bare AlN (10-10) substrate, surface Al atom (bonded to 3 N, and to F of the adsorbate; level with the adsorbate-free surface's top heavy atom; one of 4 alike) beside reacted MoF6 (split into F4Mo (on Al and N) and 2 × F (on Al)), surface coverage 1.08 nm⁻² by PBEsol ΔSCF on r²SCAN+rVV10 geometries (remark: its lab check passed, but had no case like this; other products may be lower) → ΔBE(Al 2p3/2) vs. the substrate peak 0.54 eV